Computed values

Compound; Symmetry; Method; Result
orthorhombic BaTi4O6; Pmm2; r²SCAN+U; "rigidity modulus 98.4 GPa; Young's modulus of elasticity 248 GPa; Poisson's ratio ν 0.26; mass per unit volume 5.26 g/cm³; K 174 GPa; elastic anisotropy (universal index) 0.20"
rhombohedral MgRhF6; R-3; r2SCAN meta-GGA; "density of states effective mass for electrons 4.0 m_0; effective density of states in the conduction band at 300 K 2e+20 per cm³; gap to the next-higher conduction band in the same spin channel 2.61 eV; separation between the spin-up and spin-down conduction band minima 2.26 eV; hole eff. mass 11 m_0; hole DOS mass m_dh 16 m_0"
monoclinic NaTaVO5; C2/c; r²SCAN+U; "Ta quadrupolar coupling constant C_Q (absolute value) 1256 MHz; highest Ta NQR frequency 268 MHz; electric field gradient V_zz at V -4.67 ×10²¹ V/m²; η_Q(V) 0.12; V quadrupolar coupling constant C_Q (absolute value) 5.88 MHz; highest V NQR frequency 1.26 MHz"
C14 VBe2; P63/mmc; r2SCAN meta-GGA; E_f -0.25 eV per atom
KCaReH9; Pnma; r2SCAN meta-GGA; "ε_2^inter(0.5 eV) 2.8; ε_2^inter(0.75 eV) 6.3; ε_2^inter(1 eV) 4.4; ε_2^inter(1.25 eV) 2.0; ε_2^inter(1.5 eV) 2.3; ε_2^inter(2 eV) 4.7"
Rb6Au3IBr2; C2/m; r²SCAN+rVV10; "number of electrons in occupied 4p states per Rb atom 6.0; centre of gravity of the occupied Rb 4p states with respect to the top of the valence band -9.81 eV; number of electrons in occupied 5d states per Au atom 10; centre of gravity of the occupied Au 5d states with respect to the top of the valence band -1.07 eV; number of electrons in occupied 5p states per I atom 5.7; centre of gravity of the occupied I 5p states with respect to the top of the valence band -1.00 eV"
monoclinic GaTi5S8; Cm; r2SCAN meta-GGA; total magnetic moment per atom 0.00 μB per atom
monoclinic In4(P2S6)3; P2_1/c; r²SCAN+rVV10; "hole DOS mass m_dh 2.2 m_0; N_V (300 K) 8.2e+19 per cm³; E(VB) − E(VB−1) 0.00 eV"
NiPt2Cu; R-3m; r2SCAN meta-GGA; "site-resolved magnetic moment (Ni) 1.04 Bohr magnetons; site-resolved magnetic moment (Pt) 0.16 Bohr magnetons; site-resolved magnetic moment (Cu) 0.03 Bohr magnetons"
orthorhombic Bi2SnSe4; Cmcm; r²SCAN+rVV10; "ΔE_hull 41 meV atom⁻¹; E_coh 3.18 eV per atom; mass per unit volume 7.07 g/cm³; SOC-corrected formation energy -0.329 eV per atom"
WMo3Se2S6; P3m1; r²SCAN+rVV10; m_e* 0.68 m_0
rhombohedral Rb3Sc2F9; R-3c; r2SCAN meta-GGA; electron effective mass m_e* along the c direction 1.8 m_0